Formula, Space group, Functional, Result
Na3PbF6, R3, hybrid DFT (HSE06), calculated band gap 1.3 eV
Zr3Ta, "Cmcm, orthorhombic", DFT (r2SCAN), mean Bader charge (Zr) 0.55 e; mean Bader charge (Ta) -1.65 e
Ni2Rh5, "I4/mmm, tetragonal", DFT (r2SCAN), nearest neighbours (Ni–Ni) 2.47 Å; nearest neighbours (Ni–Rh) 2.58 Å; nearest neighbours (Rh–Rh) 2.66 Å
Nb4GaSi, P4/mcc, DFT (r2SCAN), elastic constant (C11) 305 GPa; elastic constant (C12) 128 GPa; elastic constant (C13) 133 GPa; elastic constant (C33) 294 GPa; elastic constant (C44) 132 GPa; elastic constant (C66) 121 GPa
MgNiVO(PO4)2, "Pnma, orthorhombic", r2SCAN+U, hole mass (along b) 4.2 m_e
PbHgNpBr6, P-31c, r2SCAN+rVV10, net magnetic moment 0.0 μB per atom
Cu6ZnIn, "Pmm2, orthorhombic", DFT (r2SCAN), shear modulus 39.1 GPa; Young's modulus 107 GPa; Poisson ratio 0.37; density 9.06 g/cm³; hydrostatic bulk modulus 137 GPa; universal anisotropy index 0.77
NiPt, "Pmmn, orthorhombic", DFT (r2SCAN), states at the Fermi level per eV per atom of its element (Ni 3d) 1.40; states at the Fermi level per eV per atom of its element (Pt 5d) 0.66